DFT results

At the vdW-DF level, Ta2O5 (Pmmn) (+2.25% biaxial strain in the (001) plane) shows a hole effective mass (harmonic mean over directions) of 2.269 m_0.
At the PBE level, ZnCd2Se3 (I-4m2) (-1% biaxial strain in the (001) plane) shows a hole effective mass (harmonic mean over directions) of 0.157 m_0, a total energy per atom referenced to zero strain of 1.025 meV/atom and an average in-plane stress (σxx + σyy)/2 (tensile > 0) of -0.521 GPa.
According to WC, HgCd2MgTe4 (Cm) has a hole effective mass (harmonic mean over directions) of 0.167 m_0.
According to PBE, Ta2MgLi2O7 (I4/mmm) (remark: doubtful) has a hole effective mass (harmonic mean over directions) of 2.012 m_0.
According to PBE, Al2YLaO6 (P4/mmm) (remark: doubtful) has a hole effective mass (harmonic mean over directions) of 0.868 m_0.
At the PBE level, BeZnO2 (I-42d) shows a hole effective mass (harmonic mean over directions) of 1.018 m_0.
According to r2SCAN, Nb2LiKO6 (R3m) (-0.8% biaxial strain in the (0001) plane) (remark: doubtful) has a hole effective mass (harmonic mean over directions) of 2.065 m_0.
According to r2SCAN, elpasolite InNaRb2F6 (remark: doubtful) has a hole effective mass (harmonic mean over directions) of 3.269 m_0.
According to PBEsol, GeSi7 (Amm2) (-0.5% biaxial strain in the (100) plane) has a hole effective mass (harmonic mean over directions) of 0.209 m_0.
According to PBE, AlIn2Sc2N5 (C2/m) (+1.5% uniaxial strain along [010]) (remark: doubtful) has a hole effective mass (harmonic mean over directions) of 0.727 m_0.
At the PBE level, ZnMgTe2 (P3m1) shows a hole effective mass (harmonic mean over directions) of 0.291 m_0.
At the revPBE level, PbTiSr2O6 (P4/mmm) shows a hole effective mass (harmonic mean over directions) of 1.394 m_0.
According to r2SCAN, AlInZnO4 (Imma) (-3% uniaxial strain along [010]) (remark: doubtful) has a hole effective mass (harmonic mean over directions) of 1.686 m_0.
According to PBEsol, Cs2Ge2Br3I3 (Cm) has a hole effective mass (harmonic mean over directions) of 0.054 m_0.
At the LDA level, CsCl-type KI (+0.8% biaxial strain in the (110) plane) (remark: doubtful) shows a hole effective mass (harmonic mean over directions) of 0.768 m_0.
According to PBEsol, Al2S3 (Cc) has a hole effective mass (harmonic mean over directions) of 1.399 m_0.
According to PBE, InSc6YN8 (Pmm2) (-0.75% biaxial strain in the (001) plane) (remark: doubtful: the gap is so narrow that the bands may be inverted) has a hole effective mass (harmonic mean over directions) of 0.402 m_0.
At the PBEsol level, MnSe2O6 (P2_1/c) shows a hole effective mass (harmonic mean over directions) of 3.195 m_0 and a largest single-site spin moment (m_max) of 2.673 Bohr magnetons.
According to PBEsol, CdZn3F8 (Pm-3m) has a hole effective mass (harmonic mean over directions) of 2.331 m_0.
At the PBEsol level, Sn3HfO8 (C222) (remark: doubtful) shows a hole effective mass (harmonic mean over directions) of 3.058 m_0.
According to PBE, SiO2 (Fd-3m) (at 1.5 GPa) (remark: doubtful) has a hole effective mass (harmonic mean over directions) of 1.577 m_0.
According to r2SCAN, Mg4HfSnO8 (P2/m) (remark: doubtful) has a hole effective mass (harmonic mean over directions) of 2.245 m_0.
At the PW91 level, LaScO3 (R-3c) (on the lattice of LaLuO3) shows a hole effective mass (harmonic mean over directions) of 0.871 m_0.
At the LAK level, MgBaTe2O7 (Ama2) (+1.5% uniaxial strain along [100]) (remark: doubtful) shows a hole effective mass (harmonic mean over directions) of 1.970 m_0.